DFT-HSE06 gives antisite Si on the C sublattice complexed with a native C interstitial (Si_C–C_i) in 4H-silicon carbide (4H polytype, charge +1, spin 1/2, on the quasi-cubic site of C, about Cs symmetry, nucleus: C with 4 Si at 1.85 to 1.89 Å, 3.97 Å from the atom with the most spin, mean of 2 alike) (remark: this charge is never the stable one) an isotropic ¹³C hyperfine coupling constant of 9.54 MHz, a dipolar part of the ¹³C hyperfine interaction, (A∥ − A_iso)/2 of 1.54 MHz, an atomic spin population (Voronoi partitioning) of 0.014 electrons, a s contribution to the site's PAW-sphere spin magnetisation of 0.002 electrons and a local p-channel spin population (PAW-sphere projection) of 0.007 electrons.